Computed values

[mTASK] CsRb2KS2 [No. 115], +1.2% uniaxial strain along [100]: calculated smallest direct gap = 5.833 eV
[r2SCANh] Ba2SrIn2O6 [No. 12]: calculated smallest direct gap = 2.925 eV
[PBEsol] AlBP2 [No. 160], at 4.5 GPa: calculated smallest direct gap = 1.516 eV
[LDA] Pb5GeSe6 [No. 12]: calculated smallest direct gap = 0.288 eV
[GW (G0W0@LDA)] Mg2Si2P3As [No. 5]: calculated smallest direct gap = 1.867 eV
[HSE06] HfTeH2 [No. 160]: calculated smallest direct gap = 1.343 eV
[BEEF-vdW] ZnSiAsSb [No. 9]: calculated smallest direct gap = 0.772 eV
[HSE06] Mg2Cd2STe3 [No. 8]: calculated smallest direct gap = 2.055 eV